Computed values

surface reaction RuO(ads) → Ru(ads) + O(ads) on Ru(0001) by rev-vdW-DF2 (remark: this method missed its lab check) -> forward activation barrier from the adsorbed reactant 0.33 eV
diamond cubic Si (space group Fd-3m, no. 227), Fe_{i}-Ge_{Si} pair, charge +1, spin 3/2, about Cs symmetry, nucleus: Si with 3 Si at 2.35 Å and 1 Ge at 2.39 Å, 4.62 Å from the atom with the most spin by HSE06 (remark: the isotropic part lacks core polarization) -> smallest-magnitude principal value of the ²⁹Si hyperfine tensor -2.45 MHz, ²⁹Si principal hyperfine coupling constant (intermediate in magnitude) -2.54 MHz, largest-magnitude principal value of the ²⁹Si hyperfine tensor -3.74 MHz
the gas-phase dissociation BH(OEt) → BH + OEt by PBE0-D3(BJ)//ωB97X-D3(BJ) (remark: not checked against measurements; a structure keeps a stray imaginary mode) -> bond cleavage energy at 0 K 5.25 eV
organosilicate glass (SiCOH) with two methyl groups to three Si (modelled as Si27C18O45H54), one HF molecule, at one cell's bottleneck, centred 1.49 Å from the nearest atom of the undisturbed glass, closest contact H to O 1.56 Å by rev-vdW-DF2 on r2SCAN+rVV10 geometries (remark: not checked against measurements; the glass is a bond-switching model; what the saddle joins is unconfirmed; a lower path may be missing; the top is approximate, as no saddle converged) -> activation energy of permeability (peak of the lowest-barrier path across the glass, gas-phase reference) 0.03 eV, migration barrier from the lowest-energy site to the highest saddle point on the most favorable path through the glass 0.52 eV
Cu (space group Fm-3m, no. 225), N-O interstitial pair, cell with 108 lattice sites, solute–solute distance 3.71 Å, 1 bridging host atom, N 6-fold and O 6-fold coordinated to Cu by r2SCAN (remark: not checked against measurements) -> Eb (positive if bound) 0.079 eV
silyl-transfer reaction InF3 + Si2H6 → In(SiH3)F2 + SiH3F in the gas phase by transition-state theory with Eckart tunneling on ωB97M-V//ωB97X-D3(BJ) (remark: not checked against measurements) -> log10(k∞/k_coll) at 100 °C -7.1, log10(k∞/k_coll) at 200 °C -6.7, log10(k∞/k_coll) at 300 °C -6.4, log10(k∞/k_coll) at 400 °C -6.2
a free-standing (010) film of 6 cation layers cut from monoclinic (P21/c) HfO2, 1×2 cell, bare by HSE06 on r2SCAN+rVV10 geometries (remark: this method missed its lab check; the k-mesh can miss a band edge) -> ionization energy (IE) from the bulk VBM to the mean vacuum level of the two faces 9.02 eV
amorphous SiO2 with a surface OH density of 4.1 nm⁻², C atom (in C4H11O2Si; bonded to 2 H and 2 C) of the adsorbed product of the step O-Si(nPr)(OMe)2* + H2O → O-Si(nPr)(OH)(OMe)* + MeOH (earlier: Si(nPr)(OMe)3 binds at O-H and loses OMe as MeOH), surface coverage 0.69 nm⁻² by r2SCAN ΔSCF on r2SCAN+rVV10 geometries (remark: not checked against measurements; one small patch, and a learned potential made the glass; the surface is metastable, as it has a lower form; the product may have lower forms) -> core-level C 1s binding-energy shift (relative to C bonded to 2 H and 2 C in gaseous Si(nPr)(OMe)3) -0.53 eV, initial-state part of the C 1s shift (relative to C bonded to 2 H and 2 C in gaseous Si(nPr)(OMe)3) 0.21 eV, final-state (screening) part of the C 1s shift (relative to C bonded to 2 H and 2 C in gaseous Si(nPr)(OMe)3) -0.74 eV
gas-phase dissociation Hf(CF3)(OMe)3 → Hf(OMe)3 + CF3 by ωB97M-V//ωB97X-D3(BJ) (remark: not checked against measurements) -> bond cleavage energy at 0 K 3.63 eV
the reaction Sc(CH3)Cl2* + H* → ScCl2* + CH4* on Al/Sc-terminated Al3Sc(111) by harmonic transition-state theory on optB88-vdW//rev-vdW-DF2 (remark: the same calculation in rev-vdW-DF2 missed its lab check on barriers; the saddle is only one stage's, and another may be higher; DFT didn't follow the whole path) -> log₁₀(k1/s⁻¹), forward step, per site with θ = 1 for each adsorbed reactant, T = 200 °C 4.5, log₁₀(k1/s⁻¹), forward step, per site with θ = 1 for each adsorbed reactant, T = 300 °C 6.0, log₁₀(k1/s⁻¹), forward step, per site with θ = 1 for each adsorbed reactant, T = 400 °C 7.1, log₁₀(k_−1/s⁻¹), reverse step, per site with θ = 1 for each reacting adsorbate, T = 300 °C 5.9
gaseous SnMe3(OSiMe3) by PBE0-D3(BJ) -> dipole moment of the molecule, μ 2.00 D, E(HOMO) -7.35 eV, calculated frontier orbital energy gap 6.87 eV, zero-point correction 585.3 kJ mol⁻¹, molar entropy under standard conditions of pressure, 298 K 562 J/(mol K), harmonic vibrational frequency of the most intense IR band 984 cm⁻¹
amorphous InGaZnO4, O atom (bonded to 2 In, 1 Ga and 1 Zn; 2.79 Å from the defect) at interstitial H (charge +1; as a hydroxyl; nearest metals Zn at 2.2 Å, Zn at 2.4 Å, Zn at 2.7 Å, In at 2.7 Å and In at 2.9 Å) by LAK on r2SCAN geometries (remark: such values missed their lab check; a learned potential made the glass) -> NQCC C_Q for ¹⁷O -3.30 MHz